According to r2SCAN on HSE06 geometries, a pair made of an aluminum dopant on a lanthanum site and an interstitial hydrogen atom in hexagonal lanthanum sesquioxide (charge 0, spin 1/2, about C1 symmetry, nucleus: La with 7 O at 2.41 to 2.99 Å, 3.8 Å from the atom with the most spin) (remark: this charge is never the stable one; the cell is far too small for this state; the isotropic part lacks core polarization) has an isotropic ¹³⁹La hyperfine coupling a of 35.8 MHz and an axial ¹³⁹La hyperfine coupling b (A∥ = a + 2b) of 9.57 MHz.